Relaxed structures from a DFT study of Ta on Zr's site next to Y on Zr's site in ZrO2 (P21/c)

They can include metastable forms, forms that only their symmetry keeps from distorting, and reference structures, such as a clean host or a free molecule. Many lattices were held, and may come from another functional. Learned potentials proposed many of the starting structures, and made any amorphous part.

A supercell with the defect (96 O, 1 Ta, 1 Y and 46 Zr atoms, charge -1, net moment 1 μB), relaxed in HSE06:
144
Lattice="-4.2917 -10.4497 -5.2508 4.2917 -10.4497 5.2508 -11.1685 5.2249 5.2802" pbc="T T T"
Zr -3.396 -10.225 -3.731
O -4.959 -9.109 -2.739
O -4.501 -11.792 -2.511
O -4.494 -6.574 -2.495
O -2.617 -14.766 -1.834
O -7.78 -9.564 -1.801
O -2.63 -9.547 -1.842
O -2.614 -4.322 -1.833
Zr -6.064 -10.669 -1.515
Zr -6.057 -5.445 -1.519
Zr -3.824 -13.285 -1.102
Zr -8.967 -8.056 -1.079
Zr -3.811 -8.058 -1.09
O -2.11 -17.36 -0.771
O -7.253 -12.175 -0.786
O -2.155 -12.145 -0.789
O -12.396 -6.938 -0.768
O -7.255 -6.943 -0.777
O -2.116 -6.926 -0.785
O -0.271 -9.142 -0.18
O -0.271 -19.639 -0.115
O -5.387 -14.408 -0.117
O -0.228 -14.434 -0.123
O -10.535 -9.174 -0.095
O -5.383 -9.179 -0.113
O -10.529 -3.957 -0.114
O -5.374 -3.953 -0.115
O -0.227 -3.946 -0.127
O -4.936 -11.717 0.131
O -10.07 -6.492 0.138
O -4.928 -6.49 0.136
O -3.058 -13.968 0.792
O -8.205 -8.731 0.818
O -3.055 -8.729 0.806
O -13.363 -3.522 0.808
O -8.198 -3.51 0.809
O -3.047 -3.499 0.803
Zr -1.342 -18.067 1.106
Zr -1.354 -12.851 1.097
Zr -6.496 -12.847 1.111
Zr -11.642 -7.609 1.124
Zr -6.49 -7.616 1.117
Zr -1.32 -7.629 1.111
Zr -11.65 -2.394 1.118
Zr -6.488 -2.389 1.114
Zr -1.341 -2.383 1.102
Zr -4.247 -15.461 1.533
Zr 0.907 -15.456 1.521
Y 0.918 -10.267 1.531
Zr -4.246 -10.23 1.536
Zr -9.4 -5.002 1.542
Zr -4.236 -5.005 1.539
Zr 0.909 -4.998 1.526
Zr -4.249 0.224 1.541
Zr -9.401 -10.228 1.554
O -7.687 -11.344 1.847
O -2.541 -11.342 1.835
O -2.529 -6.123 1.84
O -7.677 -0.886 1.839
O -2.539 -0.89 1.845
O -2.534 -16.566 1.851
O -12.852 -6.121 1.857
O -7.687 -6.126 1.858
O -0.66 -14.361 2.5
O -5.804 -14.334 2.51
O -10.96 -9.098 2.531
O -5.816 -9.105 2.515
O -10.961 -3.883 2.503
O -5.807 -3.884 2.516
O -0.662 -3.879 2.503
O -5.81 1.35 2.529
O -0.714 -9.067 2.572
O -0.182 -6.556 2.748
O -5.349 -17.019 2.763
O -0.261 -11.857 2.779
O -10.51 -11.801 2.779
O -5.361 -11.798 2.763
O -10.508 -6.561 2.754
O -5.356 -6.569 2.762
O -10.512 -1.336 2.768
O -5.355 -1.344 2.764
O -8.615 -14.769 3.426
O -3.478 -14.778 3.43
O -8.633 -9.559 3.449
O -3.5 -9.574 3.439
O -8.633 -4.33 3.437
O -3.478 -4.337 3.43
O -8.627 0.903 3.434
O 1.758 -9.529 3.534
Zr -6.919 -15.895 3.735
Zr -6.932 -10.682 3.745
Zr -1.766 -10.667 3.738
Zr -1.758 -5.46 3.73
Zr -6.925 -5.45 3.749
Zr -6.91 -0.212 3.744
Zr -12.079 -10.679 3.755
Zr -12.084 -5.446 3.751
Zr -12.077 -0.224 3.759
Zr -9.853 -13.313 4.174
Zr -4.672 -13.285 4.164
Zr 0.48 -13.284 4.156
Zr -9.845 -8.051 4.181
Zr -4.673 -8.065 4.164
Zr 0.496 -8.09 4.16
Zr -9.823 -2.828 4.179
Zr -4.674 -2.839 4.168
Zr -9.822 2.394 4.172
O -8.099 -1.691 4.449
O -8.126 -12.177 4.477
O -2.969 -12.168 4.475
O 2.205 -12.138 4.461
O -2.959 -6.954 4.462
O -8.133 -6.923 4.505
O -6.235 -9.194 5.145
O -6.238 -3.96 5.148
O -1.096 -9.194 5.167
O -10.999 -6.571 5.332
O -10.932 -11.737 5.409
O -5.791 -11.727 5.394
O -0.634 -11.721 5.394
O -5.776 -6.504 5.385
O -0.638 -6.493 5.383
O -10.943 -1.253 5.399
O -5.771 -1.261 5.389
O -10.964 3.974 5.378
O -9.041 -3.409 6.03
O -9.074 -8.712 6.086
O -3.914 -8.728 6.063
O 1.215 -8.701 6.094
O -3.912 -3.507 6.058
O -9.068 1.733 6.071
Zr -7.324 -7.631 6.384
Zr -2.194 -7.618 6.362
Zr -7.36 -2.386 6.362
Zr -5.1 -10.235 6.796
Zr -5.114 -5.012 6.807
O -8.55 -11.351 7.111
O -3.378 -6.113 7.089
O -8.533 -0.863 7.102
O -8.368 -6.1 7.185
O -6.666 -9.11 7.778
O -6.688 -3.899 7.791
O -6.123 -6.566 8.032
Ta -7.756 -5.467 8.99
